Computed values

Formula; Space group; System; Theory; Remark; Result; experiment
Nb2MgPbSr2O9; P-3m1, No. 164; -; PW91; doubtful: it includes the strain energy of another functional's geometry; formation energy -2.68 eV per atom; -
NbMnP2; P-3m1, No. 164; (10-10) face, 8.5 Å film; GGA-PBEsol; -; total magnetic moment per atom 0.64 μB/atom; -
Ga5N2PSbAs; Cm, No. 8; -; optB88-vdW; -; atomic volume 18.9 A^3/atom; -
γ-Ni; -; -; GGA-PBE; -; total magnetic moment per atom 0.61 μB/atom; saturation moment per atom 0.616 μB (fcc, ground state, T = 0)